Computed values

amorphous InGaZnO4 of low density (5.24 g/cm³), O vacancy (charge +1; the missing O was bonded to 2 Ga and 1 Zn; nearest metals Ga at 1.8 Å, Ga at 1.8 Å, Zn at 2.2 Å, Ga at 3.2 Å and In at 3.4 Å) by HSE06 on r2SCAN geometries (remark: not checked against measurements; a learned potential made the glass; this form is never the stable one in HSE06) → RMS field spread σ_B of the whole In, Ga and H EPR hyperfine pattern about its center of gravity 42.7 mT, standard deviation σ of the entire In, Ga and H hyperfine pattern in ESR after removing the nucleus with the largest contribution 25.8 mT, participation ratio P of the spin distribution (~170-atom cell, whole cell = 1) 0.051